DFT results

Sc3GaN4(100) surface [I4/mmm], 11.2-Å-thick slab
functional: DFT (LDA)
ionisation energy: 4.28 eV

ZnSe, (110) film, about 12 Å thick, with O for the outermost Se
functional: HSE06@PBE
E_vac − E_CBM: 4.44 eV

orthorhombic ZnSb(001) surface [Pbca], 12.3-Å-thick slab
functional: DFT (LDA)
remark: doubtful: the gap is so narrow that the bands may be crossed or inverted
theoretical E_g^dir: 0.406 eV

paraelectric SbSI [Pnma], Te-on-I substitution (TeI), substitution level 1/8
functional: mBJ
cell spin magnetic moment: 1 Bohr magnetons
max. atomic spin moment m_s: 0.474 Bohr magnetons